DFT results

Q: What does LDA give for Mg2Na2AsSb (space group P4mm, No. 99)?
A: The calculated Eg is 0.64 eV.

Q: What does HSE give for Hg2STe (space group Pmn21) (at 1.5 GPa)?
A: The calculated Eg is 0.00 eV.